{"formula": "Ba6As2IBr3", "sg": "C2/m", "xc": "r2SCAN+rVV10", "resistivity times mean free path along worst axis [×10⁻¹⁶ Ω m²]": 41.3}
{"formula": "ordered AgGa0.25Al0.75", "sg": "C2/m, No. 12", "xc": "r²SCAN", "resistivity times mean free path along worst axis [×10⁻¹⁶ Ω m²]": 14.0}
{"formula": "intermetallic YPtAl2", "sg": "Cmcm, No. 63", "xc": "r²SCAN", "resistivity times mean free path along worst axis [×10⁻¹⁶ Ω m²]": 29.3}
{"formula": "CaScZn17", "sg": "R3m", "xc": "r²SCAN", "resistivity times mean free path along worst axis [×10⁻¹⁶ Ω m²]": 23.9}
{"formula": "intermetallic Sc2ZnSn", "sg": "P4/mmm, No. 123", "xc": "r²SCAN", "resistivity times mean free path along worst axis [×10⁻¹⁶ Ω m²]": 20.7}
{"formula": "intermetallic LaPdAuZn", "sg": "R3m, No. 160", "xc": "r²SCAN", "resistivity times mean free path along worst axis [×10⁻¹⁶ Ω m²]": 21.8}
{"formula": "intermetallic Co2Al5", "sg": "P63/mmc, No. 194", "xc": "r²SCAN", "resistivity times mean free path along worst axis [×10⁻¹⁶ Ω m²]": 67.8}
{"formula": "Sc3CoIn3Ge2", "sg": "P-62m", "xc": "r²SCAN", "resistivity times mean free path along worst axis [×10⁻¹⁶ Ω m²]": 30.6}